Simulation summary

compound & space group & functional & result \\
\hline
cubic Nb4C3N & #221 & r²SCAN & volume 11.3 Å³/atom \\
hexagonal Ta9Co2S6 & #189 & r²SCAN & density of states within about 0.4 eV of the Fermi level 0.481 states/eV per atom \\